Calculations on the band of the O-H stretch of weakly hydrogen-bonded OH bonded to Si (the higher in wavenumber of 2 such; 2 modes per cell) at the reacting site before the step Ge-O-H* + HfCl4 → Ge-O-HfCl3* + HCl (earlier: GeCl4 binds at O-H and loses Cl as HCl, then H2O replaces the grafted group's Cl with OH, releasing HCl (three times)) on α-cristobalite SiO2(101) with a single-silanol density of 4.9 nm⁻² (1.6 nm² cell) with PBEsol (remark: not checked against measurements; rough, from few k-points) yield an IR band intensity per simulation cell (sum over both field directions parallel to the surface) of 690 km/mol.